DFT results

## wurtzite GaN in P63mc, Al on Ga's site next to interstitial Be, charge +2, atom: Be with 3 N at 1.67 to 1.68 Å, 1 Al at 2.24 Å and 5 Ga at 2.26 to 2.59 Å, part of the defect
r²SCAN ΔSCF results
remark: such values missed their lab check, which had only other elements
core-level Be 1s binding-energy shift (relative to Be on Ga's site at charge -1): 2.70 eV